Within r2SCAN+rVV10, from the optical spectrum, tetragonal ThAsS (P4/nmm, No. 129) is found to have an intraband plasma frequency of 5.38 eV.

monoclinic Sc$_{2}$Dy$_{2}$S$_{5}$ (C2/m, No. 12) was studied in r2SCAN, from the optical spectrum, where its intraband plasma frequency equals 3.82 eV.

rhombohedral In$_{6}$Ba (R$\bar{3}$m, No. 166) was studied in r2SCAN, from the optical spectrum, where its intraband plasma frequency equals 3.97 eV.

Within r2SCAN, from the optical spectrum, hexagonal Nb$_{3}$HgS$_{6}$ (P$\bar{6}$m2, No. 187) (wavelength: 555, thickness: 200) is found to have an intraband plasma frequency of 2.66 eV.